Calculated properties

Calculations on K2PbBiSb in Ima2 with SCAN yield a N(E) within ~0.4 eV of EF of 0.465 states/eV per atom.
With PBEsol+DMFT, we obtain for Mo2C in P-31m a largest paramagnetic-state d-shell local moment at long times of 0.080 Bohr magnetons, a largest instantaneous d-shell moment m_inst of 1.748 Bohr magnetons and a quasiparticle mass enhancement 1/Z of 1.107.
With PET-OMAD-S (machine-learned potential), we obtain for Sc3GeS2 in P-3m1 (remark: without LO-TO splitting) an ω_max(Γ) of 328 1/cm.
With LDA, we obtain for Cs2SnCl4Br2 in #12 (remark: without LO-TO splitting) an ω_max(Γ) of 284 1/cm.